* Ga5IrZr in P4/mmm, tetragonal, neutral Ir vacancy defect, supercell size: 28 atoms, reference: pure elements: PBEsol formation energy 1.72 eV
* Sc2PTe2 in R-3m, rhombohedral, two-dimensional crystal, layer number N = 1: LDA (remark: doubtful: it includes the strain energy of another functional's geometry) formation energy -1.11 eV/atom
* Hf10Ge7 in P-31m: BEEF-vdW density of states within about 0.4 eV of the Fermi level 0.554 states/eV per atom
* RuNb2Ta2 in I4/mmm, tetragonal, substitutional Hf impurity at the Ta site, substituted fraction x = 1/10: rev-vdW-DF2 density of states within about 0.4 eV of the Fermi level 0.682 states/eV per atom
* orthorhombic Cu2GeSe3 in Imm2, Mn substituting for Cu, 1 in 10: PBEsol (remark: doubtful: it relaxed to a cell whose proportions differ from the given one's by over 8%) density of states within about 0.4 eV of the Fermi level 0.214 states/eV per atom, spin polarisation near the Fermi level -5.67 %, net spin moment of the cell 4.667 μB, largest spin moment on one atom 3.999 μB
* In4Ca9(101) surface in I4/m, tetragonal, film thickness 4.9 Å: r2SCAN density of states within about 0.2 eV of the Fermi level 0.475 states/eV per atom
* SnRh2Ti in I4/mmm, tetragonal, substitutional Mn impurity at the Ti site, substituted fraction x = 1/8: r2SCAN density of states within about 0.4 eV of the Fermi level 0.455 states/eV per atom, spin polarisation near the Fermi level 7.20 %, net spin moment of the cell 4.558 μB, largest spin moment on one atom 4.167 μB
* Ba3MgO in Pm-3m, S substituting for O, 1 in 8: rev-vdW-DF2 density of states within about 0.4 eV of the Fermi level 0.878 states/eV per atom